Simulation summary

monoclinic zirconium oxide, F incorporated on the O sublattice paired with F incorporated on the O sublattice, charge +1, spin 1/2, on the O site with 3 Zr at a mean 2.09 Å and the O site with 3 Zr at a mean 2.09 Å, about C1 symmetry, nucleus: Zr with 5 O at 2.11 to 2.20 Å and 2 F at 2.21 Å, with the most spin by HSE06 (remark: hardly checked against measurements for such a metal; the orbital term is left out, and may be large; the isotropic part lacks core polarization) => anisotropic component (A∥ − A$_{iso}$)/2 of the ⁹¹Zr hyperfine tensor -14.5 MHz
HZO (HfZrO$_4$) (Pc), Y incorporated on the Hf sublattice, polar orthorhombic phase, Hf and Zr in alternate (001) planes, charge 0, spin 1/2, about C1 symmetry, nucleus: Zr with 7 O at 2.05 to 2.23 Å, 3.16 Å from the atom with the most spin by HSE06 (remark: a lower, rearranged state exists; the defect's images may have set the spin's place; the isotropic part lacks core polarization) => anisotropic component (A∥ − A$_{iso}$)/2 of the ⁹¹Zr hyperfine tensor -0.35 MHz
monoclinic HfO2 (P21/c), C on O's site next to Zr on Hf's site, charge +1, spin 1/2, on the O site with 3 Hf at a mean 2.08 Å, about C1 symmetry, nucleus: Zr with 6 O at 2.08 to 2.22 Å and 1 C at 2.14 Å, part of the defect, 2.14 Å from the atom with the most spin by PBEsol on HSE06 geometries (remark: the isotropic part lacks core polarization) => anisotropic component (A∥ − A$_{iso}$)/2 of the ⁹¹Zr hyperfine tensor -2.44 MHz
ZrSiO4 (I41/amd), La on Zr's site next to N on O's site, charge +1, spin 1/2, about C1 symmetry, nucleus: Zr with 8 O at 2.08 to 2.33 Å, 4.25 Å from the atom with the most spin by r²SCAN on HSE06 geometries (remark: a lower, rearranged state exists; the isotropic part lacks core polarization; in a test radical the isotropic part was over 25% off the all-electron value) => anisotropic component (A∥ − A$_{iso}$)/2 of the ⁹¹Zr hyperfine tensor -2.64 MHz
α-aluminium oxide, Zr incorporated on the Al sublattice paired with an interstitial H atom, charge +1, spin 1/2, about C1 symmetry, nucleus: Zr with 1 H at 1.93 Å and 6 O at 1.99 to 2.14 Å, part of the defect, 1.93 Å from the atom with the most spin by DD-PBE0 on HSE06 geometries (remark: this charge is never the stable one; the isotropic part lacks core polarization) => anisotropic component (A∥ − A$_{iso}$)/2 of the ⁹¹Zr hyperfine tensor -20.4 MHz